Calculated properties

When BaSe3 (barium triselenide) [C2/m] is calculated with rev-vdW-DF2 (remark: without LO-TO splitting), the highest zone-center phonon frequency is 164 cm-1.

When Rb2Ag2TiSe4 [C222] is calculated with DD-r²SCANH+SOC, the calculated smallest direct gap is 3.096 eV.